DFT results

With r²SCAN+rVV10, we obtain for GdBiSe$_3$ [Pnma, #62] a share of Bi s in the valence edge of 15 %.